Calculated properties

## monoclinic F₄GaH₂K₃ [C2/m, no. 12]
vdW-DF-C09 results
effective mass of electrons: 1.09 m_e

## Sc6TeO12 [R-3]
r2SCAN meta-GGA results
effective mass of electrons: 1.77 m_e

## rhombohedral Hf₃S₈Ti [R-3m, no. 166]
r2SCAN+D3(BJ) results
effective mass of electrons: 0.62 m_e

## monoclinic C₆H₈N₈O₈ [C2/m, no. 12], at 4.5 GPa
DFT-LDA results
effective mass of electrons: 1.30 m_e

## monoclinic CdMg₃Se₆Zn₂ [Cm, no. 8]
GGA-PBEsol results
effective mass of electrons: 0.14 m_e

## triclinic tetrathiafulvalene (C₆H₄S₄)
rVV10 results
remark: doubtful
effective mass of electrons: 2.98 m_e

## scheelite-type zirconium silicate, +0.75% biaxial strain in the (110) plane
GGA-PBEsol results
remark: doubtful
effective mass of electrons: 3.45 m_e

## monoclinic S₂Sb₄Se₃Te [Pm, no. 6]
rev-vdW-DF2 results
remark: doubtful: the gap is so narrow that the bands may be inverted
effective mass of electrons: 0.19 m_e